{"compound": "SiO2(101) (α-cristobalite, 4.9 single silanols/nm²)", "system": "reaction O-Zr(NEtMe)3* + NH2 → O-Zr(NEtMe)2(NMeCHMe)* + NH3 (hydrogen abstraction by a radical; following O-H* + Zr(NEtMe)4 → O-Zr(NEtMe)3* + HNEtMe; the grafted Zr is bonded to one O and one OH of the surface), in-plane supercell area of 1.63 nm²", "method": "HSE06-D3(BJ)//r2SCAN+rVV10", "remark": "not checked against measurements; no other adsorption site was searched", "adsorption energy before reaction (negative if bound) [eV]": -0.10}
{"compound": "Ga2O3 (amorphous)", "system": "H atom (neighbours Ga at 1.51 Å (which has 3 O); nearest O at 2.25 and 2.46 Å) at interstitial H (charge -1; as H on metal; nearest metals Ga at 1.5 Å, Ga at 2.4 Å, Ga at 3.1 Å, Ga at 3.2 Å and Ga at 3.3 Å)", "method": "LAK on r2SCAN geometries", "remark": "such values missed their lab check, which had only other elements; a learned potential made the glass; usually not the lowest form at this charge", "quadrupole coupling C_Q of ²H [MHz]": 0.103, "field-gradient asymmetry η": 0.02}
{"compound": "short-circuited Ru(0001)/wurtzite AlN(0001)/Ru(0001) capacitor", "system": "8 cation planes thick, hcp Ru strained to fit the film, abrupt single-domain model, with 1/3 N removed for each outermost cation at its top interface, polarized toward the top interface", "method": "r2SCAN+rVV10", "remark": "not checked against measurements", "out-of-plane polarization in the film's middle as a share of the bulk's [%]": 94}
{"compound": "Si adatom on a freestanding 1T-phase PtSe2 monolayer", "method": "r2SCAN+rVV10", "most stable charge with Fermi level in mid gap [e]": 0.00}
{"compound": "cubic diamond (C)", "system": "substitutional Au (Au_C), charge -2, spin 1/2, about Cs symmetry, nucleus: C with 4 C at 1.52 to 1.55 Å, 5.35 Å from the atom with the most spin, mean of 2 alike", "method": "r2SCAN on HSE06 geometries", "net spin on the atom (in its Voronoi cell) [electrons]": 0.017}
{"compound": "missing oxygen atom with 2 added hydrogen atoms near the interface of o-Hf0.5Zr0.5O2(100) on a-SiO2", "system": "in o-Hf0.5Zr0.5O2, 3.0 Å away from interface 1", "method": "DFT-HSE06", "remark": "one site in one model; a nearby site is lower; a lower state of another sort isn't counted; the passivant doesn't stay bonded at the defect; its depth differs with its charge; not checked against measurements", "binding energy (positive if bound) relative to 2 free H atoms (Fermi level at the VBM of orthorhombic Hf0.5Zr0.5O2) [eV]": 10.11, "binding energy (positive if bound) relative to 2 free H atoms (Fermi level at mid-gap of orthorhombic Hf0.5Zr0.5O2) [eV]": 4.55}
{"compound": "the aqueous cleavage of the Si-O bond of SiF3-OSn(OH)3 (a cluster model of a silicate of Sn) by H3PO4", "system": "3 further explicit waters, etchant at 1 mol/L, associative path", "method": "PBE0-D3(BJ)/SMD//B3LYP-D4", "remark": "this method missed its lab check; the change with temperature is unreliable; the metal has fewer neighbors than in many solids, so may react far more easily than its film; the metal may hold too few waters; forms with a further bridge, which can be much lower, were left out", "log10 of the Eyring rate per bond in s⁻¹ (80 °C, 1 mol/L of etchant)": 6.0, "log10 of the Eyring rate per bond in s⁻¹ (160 °C, 1 mol/L of etchant)": 7.2}
{"compound": "AlN (P63mc) with S on 2.78% of the N sites (1.3×10²¹ cm⁻³)", "system": "periodic array of neutral dopants, at the undoped r2SCAN lattice, site symmetry m, no spin-orbit coupling", "method": "TASK on r2SCAN geometries", "remark": "not checked against measurements", "shift on doping of the lowest level into which the conduction band edge splits (majority spin) [eV]": -1.691, "spectral weight of the lowest level into which the conduction band edge splits (majority spin) [%]": 12, "shift on doping of the second-lowest level into which the conduction band edge splits (majority spin) [eV]": 0.073, "spectral weight of the second-lowest level into which the conduction band edge splits (majority spin) [%]": 77}
{"compound": "bixbyite In2O3", "space_group": "Ia-3", "system": "Sc substitutional on In (Sc_In), +2 charge state on the C2 indium site, excluding phonon scattering by free carriers", "method": "r2SCAN + T-matrix and Boltzmann transport", "remark": "this method missed its lab check on dopants that give free carriers; the defect's scattering is probably a little low", "lattice thermal conductivity at 300 K (1e17 defects/cm³) [W/(m K)]": 13.4, "lattice thermal conductivity at 300 K (1e18 defects/cm³) [W/(m K)]": 13.4, "lattice thermal conductivity at 300 K (1e19 defects/cm³) [W/(m K)]": 13.2, "lattice thermal conductivity at 300 K (1e20 defects/cm³) [W/(m K)]": 11.7, "lattice thermal conductivity at 300 K (1e21 defects/cm³) [W/(m K)]": 7.43}
{"compound": "reaction Rh(cyclo[CH2CHCHCHCHCH])(MeCp)* → Rh(MeCp)* + cyclo[CH2CHCHCHCHCH]* on Rh(100)", "method": "r2SCAN+rVV10//rev-vdW-DF2", "remark": "this method puts whole depositions too far uphill; a bond is so stretched that an adsorbate may be little more than its pieces; a ligand is bound by another atom than usual; an adsorbate's ring lies on the surface, and has nearly left its metal", "reaction energy (each species adsorbed separately) [eV]": -0.52}
{"compound": "Si(SiH3)3-SiH3 silicon model cluster with its Si-Si bond oxidized by CH3C(O)OOH + HF in aqueous solution", "system": "3 additional explicit water molecules, 1 M preassociated etchant, stepwise oxidation", "method": "PBE0-D3(BJ)/SMD//B3LYP-D4", "remark": "this method missed its lab check; the change with temperature is unreliable", "log10 of the Eyring rate per bond in s⁻¹ (80 °C, 1 mol/L of preassociated etchant)": -4.2}
{"compound": "amorphous Ga-Zn-O with Ga:Zn = 5:1", "system": "O atom (bonded to 3 Ga; 2.72 Å from the defect) at an O vacancy (charge 0; the missing O was bonded to 3 Ga; nearest metals Ga at 1.5 Å, Ga at 1.7 Å, Ga at 2.9 Å, Ga at 3.0 Å and Zn at 3.5 Å)", "method": "DFT-r2SCAN", "remark": "such values missed their lab check; a learned potential made the glass", "quadrupole coupling C_Q of ¹⁷O [MHz]": 6.32, "field-gradient asymmetry η": 0.41}